Computed values

We ran DFT (PBEsol) on RbKI₂BrCl (No. 1) and found that its shear modulus (Hill average) is 3.85 GPa, its Young's modulus (Hill average) is 10.31 GPa, its highest zone-centre vibration of the computed cell is 187.2 cm⁻¹, its energy of mixing from Rb2I2BrCl and K2I2BrCl in the Cm structure is 2.681 meV/atom, its Poisson's ratio (Hill average) is 0.339 and its longitudinal speed of sound in a polycrystal is 2.160 km/s.
We ran SevenNet-0 (machine-learned potential) on IrTi₃Nb₂ (No. 166) and found that its shear modulus (Hill average) is 32.77 GPa, its Young's modulus (Hill average) is 91.88 GPa, its elastic constant C11 is 177.2 GPa, its elastic constant C12 is 124.5 GPa, its elastic constant C13 is 142.3 GPa and its elastic constant C33 is 285.8 GPa.
We ran BEEF-vdW on AuAsS₂ (No. 6) and found that its shear modulus (Hill average) is 8.09 GPa, its Young's modulus (Hill average) is 20.29 GPa and its Poisson's ratio (Hill average) is 0.254.
When ordered Ti₂Ga₀.₅In₀.₅ (No. 187) is calculated with PET-MAD-S 1.6 (machine-learned potential), the shear modulus (Hill average) is 52.09 GPa, the Young's modulus (Hill average) is 135.0 GPa, the elastic constant C11 is 188.9 GPa, the elastic constant C12 is 98.90 GPa, the elastic constant C13 is 52.32 GPa and the elastic constant C33 is 208.6 GPa.
We ran DFT (PBEsol) on half-Heusler SnCoV and found that its shear modulus (Hill average) is 60.52 GPa, its Young's modulus (Hill average) is 161.8 GPa, its elastic constant C11 is 283.6 GPa, its elastic constant C12 is 106.7 GPa and its elastic constant C44 is 46.74 GPa.
When NbIr5Al4 (P4/mmm) is calculated with PET-OMAD-S (machine-learned potential), the shear modulus (Hill average) is 116.0 GPa, the Young's modulus (Hill average) is 298.8 GPa, the elastic constant C11 is 395.6 GPa, the elastic constant C12 is 134.2 GPa, the elastic constant C13 is 180.2 GPa and the elastic constant C33 is 326.8 GPa.
We ran MACE-MPA-0 (machine-learned potential) on SnGaYLa (No. 38) and found that its shear modulus (Hill average) is 32.38 GPa, its Young's modulus (Hill average) is 80.43 GPa, its Poisson's ratio (Hill average) is 0.242, its longitudinal speed of sound in a polycrystal is 3.928 km/s, its transverse speed of sound in a polycrystal is 2.292 km/s and its elastic Debye temperature is 249.1 K.
When Ga₂Ir₂Gd (No. 139) is calculated with MACE-MPA-0 (machine-learned potential), the shear modulus (Hill average) is 50.25 GPa, the Young's modulus (Hill average) is 133.4 GPa, the elastic constant C11 is 187.4 GPa, the elastic constant C12 is 92.68 GPa, the elastic constant C13 is 101.6 GPa and the elastic constant C33 is 191.8 GPa.